First-principles data

Calculations on HgZn3S4 (P3m1) with LDA yield a calculated minimum vertical band gap of 0.715 eV.
Calculations on HfGeO4 (P-4m2) (on the lattice of HfTiO4) with r²SCAN yield a calculated minimum vertical band gap of 1.318 eV.